Calculated properties

CuAg$_3$Co$_3$Rh (space group P$\bar{4}$m2, tetragonal) (-2.25% (110) biaxial strain) was studied in DFT-PBEsol (remark: doubtful), where its strain-induced change in total energy equals 11.61 meV atom⁻¹.

Within DFT (r2SCAN), MoIrCo5Al (space group Amm2) (-0.5% biaxial strain in the (100) plane) is found to have a lattice parameter a of 4.114 Å, a b-axis lattice constant of 5.078 Å, a c-axis lattice parameter of 8.844 Å, a calculated density of 10.96 g/cm^3, an avg. NN distance r$_{NN}$ of 2.464 Å and a d$_{min}$(Mo–first shell) of 2.443 Å.

Ni$_8$IrTa$_2$ (space group C2/m, monoclinic) was studied in PET-OMat-S (machine-learned potential) (remark: without LO-TO splitting), where its top zone-centre optical mode equals 257 cm^-1.

Within DFT-PBEsol, Hg4SrAs2 (space group R-3m) (-0.8% uniaxial strain along [11-20]) (remark: doubtful) is found to have a strain-induced change in total energy of 0.144 meV atom⁻¹.

Al$_5$AuNi$_2$ (space group P2, monoclinic) was studied in DFT (r2SCAN), where its ΔE$_f$ equals -0.3 eV per atom.

Al$_7$Cu$_2$Ni$_5$ (space group Cmmm, orthorhombic) was studied in PET-OMat-S (machine-learned potential), where its volume per atom equals 12 Å3/atom.

ordered Ba$_{0.5}$Sr$_{0.5}$O$_2$ (space group C2/m, monoclinic) (under 12 GPa) was studied in hybrid DFT (HSE06), where its average electron effective mass equals 0.54 m_e.

InVHf$_2$ (space group P4/mmm, tetragonal) (+1% (001) biaxial strain) was studied in MACE-MPA-0 (machine-learned potential), where its strain-induced change in total energy equals 1.760 meV atom⁻¹ and its mean in-plane stress σ$_∥$ (positive = tensile) equals 1.408 GPa.

MoRb4S4 (space group P-43m) was studied in DFT (r2SCAN) (remark: doubtful), where its average electron effective mass equals 1.27 m_e.

Within hybrid DFT (HSE06), Al$_6$NiRh$_3$ (space group Amm2, orthorhombic) is found to have a DOS within ~0.2 eV of E$_F$ of 0.349 states/eV per atom.

Within r²SCAN+rVV10, C26H8Br2F14N2O4 (space group P-1) (at 0.5 GPa) is found to have an average electron effective mass of 2.21 m_e.

Within hybrid DFT (HSE06), Zn$_7$S$_3$Se$_4$ (space group Imm2, orthorhombic) (-0.5% (001) biaxial strain) is found to have a calculated E$_{gap}$ of 2.6 eV.